Calculated properties

SrPdP(001) surface (P213), slab thickness = 6.4 Å by r2SCAN+SOC → near-Fermi-level density of states (DOS, window half-width ≈ 0.2 eV) 0.433 states/eV per atom
NiSn2 (Pnma) by GGA-PBEsol → near-Fermi-level density of states (DOS, window half-width ≈ 0.4 eV) 0.488 states/eV per atom
Sc4AsSe4 (I4/m) by r2SCAN meta-GGA → compression modulus 67 GPa
Ti3Au4 (I4/mmm) by SCAN+rVV10 → near-Fermi-level density of states (DOS, window half-width ≈ 0.4 eV) 0.563 states/eV per atom, spin polarisation of the electronic states near the Fermi level 9.80 %, largest atomic spin magnetic moment 0.173 Bohr magnetons